Simulation summary

α-quartz SiO2(0001) with 9.7 geminal silanols per nm², band of the symmetric Hf-Cl stretch of Cl bonded to Hf (one mode per cell) at the reacting site after the step O-H* + HfCl4 → O-HfCl3* + HCl, 1.4 nm² cell
functional: r²SCAN+rVV10
remark: not checked against measurements; the product may have lower forms; less sure, as it couples to atoms that were held
infrared intensity (per cell, field normal to the surface): 6.1 km/mol

β-Si3N4(0001) with 6.0 OH and 6.0 NH per nm², band of the bend of OH bonded to Si (one mode per cell) at the reacting site after the step O-H* + SiMe3(NMe2) → O-SiMe3* + HNMe2, 1.5 nm² cell
functional: r²SCAN+rVV10
remark: not checked against measurements; the product may have lower forms
infrared intensity (per cell, field normal to the surface): 0.0 km/mol